Computed values

Sr at the Hf position complexed with Ta at the Hf position in polar orthorhombic HfO₂ (space group Pca2₁, orthorhombic) (charge 0, spin 1/2, about C1 symmetry, nucleus: O with 1 O at 2.08 Å, 2 Hf at 2.08 Å and 1 Sr at 2.32 Å, with the most spin) was studied in HSE06 (remark: this charge is never the stable one; the electron may be partly the host's own), where its PAW-sphere p spin population of the atom equals 0.512 electrons. Within HSE06, C at the O position complexed with Ge at the Al position in alpha-Al₂O₃ (space group R3̄c, rhombohedral) (charge 0, spin 1/2, about C1 symmetry, nucleus: O with 3 Al at 1.87 to 1.99 Å and 1 Ge at 2.03 Å, 2.76 Å from the atom with the most spin) is found to have a PAW-sphere p spin population of the atom of 0.014 electrons. Mn at the Ga position complexed with O at the N position in GaN (charge +1, spin 2, about Cs symmetry, nucleus: N with 1 Mn at 1.93 Å and 3 Ga at 1.97 to 1.98 Å, 1.93 Å from the atom with the most spin) was studied in HSE06, where its PAW-sphere p spin population of the atom equals -0.079 electrons. Within HSE06, N on O's site next to N on O's site in monoclinic ZrO2 (space group P21/c) (charge -1, spin 1/2, on the O site with 4 Zr at a mean 2.21 Å and the O site with 4 Zr at a mean 2.21 Å, about Ci symmetry, nucleus: N with 4 Zr at 2.12 to 2.27 Å, part of the defect and with the most spin, mean of 2 alike) (remark: this charge is never the stable one) is found to have a PAW-sphere p spin population of the atom of 0.288 electrons.